Calculated properties

r2SCAN run on NaAsTeO6 (0001) (space group P-31c) finished: specific surface energy = 0.41 J/m²
r2SCAN run on NbPt2 (001) (space group Immm) finished: specific surface energy = 2.39 J/m²
r2SCAN run on NiCr2Te4 (211) (space group Fd-3m) finished: specific surface energy = 0.53 J/m²
r2SCAN+rVV10 run on MgHgSn2As4 (100) (space group I-4) finished: specific surface energy = 0.69 J/m²
r2SCAN run on Ca3Fe2Zr2SiO12 (110) (space group I4_1/acd) (remark: may be polar) finished: specific surface energy = 1.54 J/m²
r2SCAN+D4 run on AlTe (space group R3m), (11-20) surface finished: specific surface energy = 0.66 J/m²
r2SCAN run on Sc5Ag3 (001) (space group P4/mmm) finished: specific surface energy = 1.30 J/m²
r2SCAN run on ordered Hg0.5Cd0.5O (100) (space group C2/m) finished: specific surface energy = 0.47 J/m²